DFT results

compound & space group & system & method & remark & result \\
\hline
SiO$_2$(101) (α-cristobalite, 4.9 single silanols/nm²) & - & band of the O-H stretch of weakly hydrogen-bonded OH bonded to Si (the higher in wavenumber of 2 such; one mode per cell) at the reacting site before the step O-MoCl4* + H2O → O-MoCl3(OH)* + HCl (earlier: MoCl5 binds at O-H and loses Cl as HCl), simulation cell of 1.6 nm² & r²SCAN+rVV10 & - & average bond length for the stretching mode 0.969 Å; Cartesian force constant of the bonded pair projected onto the bond axis 47.0 eV/Å²; length of the H···O hydrogen bond 2.28 Å \\
gas-phase reaction Ti(iPr)4 → TiH(iPr)3 + propene & - & - & PBE0-D3(BJ) & - & size of the imaginary frequency along the reaction coordinate at the transition state 69 cm-1; transition-state C-H bond length (bond being broken) 2.129 Å; transition-state Ti-C bond length (bond being broken) 2.646 Å; d$_{TS}$(Ti-H), forming bond 1.719 Å \\
beta-Si3N4 & P63/m & interstitial Mg & r²SCAN & - & magnesium Bader net charge at a total defect charge of +2 1.74 e; magnesium Bader net charge at a total defect charge of +1 1.30 e; magnesium Bader net charge at a total defect charge of 0 1.73 e \\
reaction Cu(acac)* → Cu(CH3C(O)CHC(CH2)O)* + H* on Al-terminated θ-CuAl2(001) & - & acac: acetylacetonate & r²SCAN+rVV10//rev-vdW-DF2 & this method puts whole depositions too far uphill; the surface itself rearranges & ΔE$_{rxn}$ (species adsorbed separately) 0.60 eV \\
a single Ag adatom on Co(0001) & - & - & r²SCAN+rVV10 & this method missed its lab check on barriers & activation energy for adatom hopping along the easiest direction 0.040 eV \\
LiF(100) & - & reaction Li* + F* + 2 CO(g) → Li vacancy + LiF(CO)2(g) at a top Li atom (originally bonded to 5 F), cell area 1.18 nm² & RPBE//r²SCAN+rVV10 & not checked against measurements & overall reaction energy, normalized per atom removed 2.69 eV \\
Mg-doped rocksalt GaN with 6.25% cation substitution and charge-compensating vacancies on 2.08% of the nitrogen sites & - & unstressed, disorder represented by a single Ga$_{45}$Mg$_3$N$_{47}$ quasirandom cell & LDA & the same calculation in r2SCAN+rVV10 missed its lab check & energy above the wurtzite phase 720.6 meV per formula unit \\
monoclinic HfO2 & P21/c & interstitial Fe, charge +3, spin 3/2, about Ci symmetry, nucleus: O with 1 Fe at 1.81 Å and 3 Hf at 2.19 to 2.29 Å, 1.81 Å from the atom with the most spin, mean of 2 alike & DD-PBE0 on HSE06 geometries & - & isotropic part of the ¹⁷O hyperfine tensor -2.69 MHz; ¹⁷O anisotropic hfi parameter (A∥ − a)/2 3.43 MHz; ¹⁷O NQCC -3.41 MHz; site spin magnetisation (Voronoi-cell integration) 0.070 electrons \\
O vacancy with 2 added H atoms near the amorphous HfO$_2$/amorphous InGa$_3$Zn$_2$O$_8$ interface & - & distance from interface 1 into the amorphous HfO$_2$: 2.0 Å & r²SCAN & one site in one model; one charge is only metastable; the passivant doesn't stay bonded at the defect; includes a wider rearrangement of the stack; the same calculation in HSE06 missed its lab check & ε(+4/+2) − E$_{VBM}$, a-InGa$_3$Zn$_2$O$_8$ 2.65 eV \\
a-InGaZnO$_4$ model prepared by cooling at 3 K/ps & - & Zn atom (bonded to 4 O; 3.62 Å from the defect) at an O vacancy (charge 0; the missing O was bonded to 1 In, 1 Ga and 2 Zn; nearest metals Ga at 1.5 Å, Zn at 1.5 Å, In at 2.2 Å, Zn at 2.5 Å and Zn at 3.6 Å) & r²SCAN & not checked against measurements; a learned potential made the glass; with the core hole its sign may differ & Zn 1s BE shift (initial state only) vs. mean Zn BE of the defect-free film -0.04 eV; initial-state ΔBE(Zn 1s) vs. the same atom without the defect -0.01 eV \\
clean tungsten (110) surface & - & HfI4 adsorbed on a full inhibitor layer of butanal (bound by butanal → C4H7O* + ½ H2; 4.0 per nm²), 1.48 nm² periodic slab, gas held at 10 Pa & transition-state theory on optB88-vdW//r²SCAN+rVV10 & not checked against measurements; with estimated vibrations & log₁₀ of the equilibrium fractional surface coverage of the undissociated molecule at 250 °C, reactions excluded -9.9 \\
diamond cubic silicon & Fd-3m & nearest-neighbor V$_{Si}$–Bi$_{Si}$ pair, total magnetic moment 1 μB for q = 0 and 2 μB for q = -1 & HSE & the spin is unsure; may be a broken-symmetry spin state; such barriers missed their lab check, and real ones can be far lower & classical electron-capture energy barrier from the crossing of the configuration-coordinate curves, initial charge 0 0.35 eV; Marcus activation energy for electron capture by the defect in charge state 0 0.19 eV; non-radiative hole-capture barrier by Marcus theory, starting from charge state -1 1.02 eV \\
chlorinated rutile TiO$_2$(110) surface with 2.6 terminal and 2.6 bridging Cl atoms per nm² & - & etch step *TiCl2 + *O + HF(g) + H2O(g) → *TiCl2-F + *O-H + H2O(g) (HF splitting its H-F bond over TiCl2 and O, with H2O as the proton's relay), 1.15 nm² cell, site where one titanium atom initially has bonds of 1.83, 1.84, 1.96 and 2.01 Å to oxygen and 2.47 and 2.50 Å to chlorine & HSE06-D3(BJ)//r²SCAN+rVV10 & not checked against measurements; a barrierless path may exist; a higher saddle may lie on the way; includes the strain of a crowded layer; sensitive to the slab's thickness; the barrier may be largely the molecule's release from another site; the saddle covers only a later part of the step & intrinsic barrier from the adsorbed state 1.15 eV; transition-state energy relative to the separated reactants -0.97 eV \\
polycrystalline fcc Cu interconnect line with no liner & - & aspect ratio of 2, T = 295 K, totally diffuse walls, grain length matching line width & r²SCAN + a Boltzmann-Landauer line model & not checked against measurements; some of the line model's inputs missed their lab checks; the grain boundaries' resistance may not be converged; the grain boundaries' resistance may depend on the cell & resistivity added by grain-boundary scattering (10 nm wide trench) 1.89 μΩ cm; resistivity added by grain-boundary scattering (20 nm wide trench) 0.943 μΩ cm \\
Re diffusion along the Σ5 (210)[001] symmetric tilt grain boundary in fcc Ir & - & - & r²SCAN & this method missed its lab check & Arrhenius activation energy for diffusion along [001], including any point-defect formation term 3.22 eV; Arrhenius activation energy for diffusion along [1-20], including any point-defect formation term 3.27 eV \\
the reaction C2H5* + O* → CH3CH* + OH* on Rh(111) & - & - & r²SCAN+rVV10//rev-vdW-DF2 & not checked against measurements; the slab's lower magnetic state isn't used & ΔE$_{rxn}$ (species adsorbed separately) -0.18 eV \\
the reaction Al(CH3)2Cl* + TiCl4* → Al(CH3)2Cl2* + TiCl3* on Al-terminated Al3Ti(110) & - & - & harmonic transition-state theory on optB88-vdW//rev-vdW-DF2 & the same calculation in rev-vdW-DF2 missed its lab check on barriers; an adsorbate has partly split; close to its periodic image, so may depend on the cell's size & log10 of the site-normalized forward rate constant in s⁻¹ at unit coverages, 200 °C 1.5; log10 of the site-normalized forward rate constant in s⁻¹ at unit coverages, 300 °C 3.4; log10 of the site-normalized forward rate constant in s⁻¹ at unit coverages, 400 °C 4.7 \\
c-boron phosphide & - & Mo$_{B}$, charge state +1, 2 unpaired electrons & HSE & from a small supercell, whose images affect the defect strongly & isotropic on-site force constant of Mo 22.2 eV/Å² \\
the gas-phase dissociation Ti(NH2)2(NMe2)2⁺ → Ti(NH2)2(NMe2) + NMe2⁺ & - & - & ωB97M-V//ωB97X-D3(BJ) & not checked against measurements; a ground state's spin is unsure; the ion is taken intact, though it has a lower isomer & ΔE of dissociation at 0 K 4.93 eV \\
In$_{11}$Sr$_3$ & Immm & r2SCAN-relaxed structure, a < b < c & r²SCAN with spin–orbit coupling + Boltzmann transport with a constant mean free path & the same calculation in r2SCAN missed its lab check & effective carrier density derived from the magnitude of the averaged Hall coefficient at 295 K 8.92 ×10²² cm⁻³; Hall mobility per nm of mean free path at 295 K 0.317 cm²/(V s) \\
pseudomorphic V on monolayer h-BN & - & θ = 2 ML & r²SCAN+rVV10 & - & work function (WF) 5.54 eV; nearest-neighbour distance between first-layer atoms and substrate N atoms 2.13 Å; average Bader charge of the first-layer atoms 0.33 e; top-layer spin magnetic moment per atom (Hirshfeld, absolute value) 0.00 μ_B; first moment of the top layer's d-projected DOS relative to E$_F$ 0.72 eV \\
tBuNH2 adsorbed on bare Ru(0001) & - & not dissociated, surface concentration 0.99E14 cm-2 & r²SCAN+rVV10 & - & net atoms-in-molecules (Bader) charge on the adsorbate 0.11 e; ΔΦ -1.37 eV \\
niobium & Im-3m & free-standing [110] nanowire (d = 0.63 nm), periodic cell containing 8 atoms & r²SCAN & this method missed its lab check on elements' work functions & WF 3.60 eV \\
borophosphosilicate glass (Si$_{28}$B$_6$P$_4$O$_{75}$, B:P:Si = 3:2:14) & - & reaction Si-O + NH3 → Si-NH2 + H-O of one molecule with one Si-O bond, at one 1.65 Å bond picked for a low product, with the attacked Si bonded to 4 O, and the leaving O to 1 P and 1 Si at an angle of 137° to the bond, in the product & r²SCAN+rVV10 & the glass is a bond-switching model & QTAIM charge of the attacked Si center 3.24 e; net Bader charge on the departing O -1.47 e; net Bader charge on the reacting molecule's N -1.67 e; Bader charge of the transferred hydrogen 0.70 e \\
Mo(110) surface with a 1/2 ML (2×1) oxygen overlayer in threefold sites & - & surface Mo atom (bonded to H, O and 10 Mo; 1.1 Å below the adsorbate-free surface's top heavy atom; one of 2 alike) beside intact adsorbed trisilylamine, coverage 0.89 × 10¹⁴ cm⁻² & r²SCAN ΔSCF on r²SCAN+rVV10 geometries & its lab check passed, but had no case like this; at best metastable, as a reacted form is lower & BE(Mo 3d5/2) relative to the Fermi edge with single-line experimental calibration 228.02 eV; Mo 3d5/2 CLS relative to the substrate component 0.12 eV; initial-state part of BE(Mo 3d5/2) − BE(substrate Mo 3d5/2) 0.26 eV; Mo 3d5/2 XPS shift due to final-state effects, measured from the substrate's own peak -0.14 eV \\
free pair of neutral tin and mercury atoms & - & lowest-lying state found, taken as positive with the positive pole at Hg & scalar-relativistic r²SCAN & - & electric dipole moment μ(r = 2.6 Å) 1.42 D \\
the product complex of the gas-phase protolysis Rh(CH2CHCH2)3 + CH3OH → Rh(CH2CHCH2)2(CH3O) + CH3CHCH2 & - & singlet & ωB97X-D3(BJ) & - & separation of the hydrogen and carbon atoms between which the reaction forms a bond 1.10 Å; H–C Mayer BO (bond made in the reaction) 0.95 \\
Mo(HN(CH3)2)(N(CH3)2)(NH2) adsorbed on Mo/N-terminated β-Mo2N(001) & - & - & r²SCAN+rVV10//rev-vdW-DF2 & the same calculation in rev-vdW-DF2 missed its lab check & formation energy relative to Mo(s), CH$_4$(g), NH$_3$(g) and H$_2$(g) 1.13 eV \\
amorphous In-Ga oxide (In:Ga = 3:1) & - & O atom (bonded to 3 Ga; 3.38 Å from the defect) at interstitial H (charge +1; as a hydroxyl; nearest metals In at 2.4 Å, Ga at 2.6 Å, In at 2.7 Å, In at 2.9 Å and Ga at 3.2 Å) & r²SCAN & not checked against measurements; a learned potential made the glass; without the cell's charged background, about 0.2 eV higher per unit of positive charge; with the core hole its sign may differ & O 1s BE shift (initial state only) vs. mean O BE of the defect-free film 0.80 eV; initial-state ΔBE(O 1s) vs. the same atom without the defect 0.03 eV \\
freestanding (011)-oriented ZrO$_2$ thin film 8 cation layers thick, cut from the ferroelectric orthorhombic Pca2_1 phase & - & polar axis [001], HCl-covered surfaces (1 HCl/38 Å² each) & r²SCAN+rVV10 & not checked against measurements; includes the effect of the field from its faces' net charge; it may have no barrier to the lower form; rough, as the bare film leaves this phase; only metastable & energy of adsorption on the initially bare film, per HCl (negative when energetically favoured) -1.537 eV \\
polar o-phase (Pca21) HfO$_2$ containing uncompensated O vacancies at a site concentration of 3.12% & - & (001) film, biaxial misfit strain -2%, Hf$_{32}$O$_{62}$ computational cell & HSE06 on r²SCAN+rVV10 geometries & not checked against measurements & theoretical electronic band gap (counting any defect levels) 2.25 eV \\
paratellurite (tellurium dioxide) & - & Ga$_{Te}$ & r²SCAN with HSE06 band edges & a lower state may be missing; a further charge may be stable; the carriers may be the host's own; a charge may not be stable & lower end of the stable charge-state range -3 e \\